Calculated properties

* amorphous InGaZnO4, O atom (bonded to 1 In, 1 Ga and 2 Zn at 1.89 to 2.30 Å), defect-free, quenched sample 3: HSE06 on r2SCAN geometries (remark: such values missed their lab check; a learned potential made the glass) quadrupole coupling C_Q of ¹⁷O 3.24 MHz